Simulation summary

According to r²SCAN+rVV10 with HSE06 band edges, Sn vacancy in MgCdSn2As4 (I-4) (site 2d at 0 0.5 0.75) has a ZPL of the conduction-band-to-defect transition (initial charge state +2) of 0.57 eV, a relaxation energy E_rel (electron capture, initial charge +2) of 0.49 eV, an average phonon energy for electron capture in charge state +2 of 13 meV, a lower-bound Huang-Rhys factor for capture of an electron by the defect with charge +2 of 37.1 and a classical electron capture barrier ΔEb (initial charge +2) of 0.00 eV.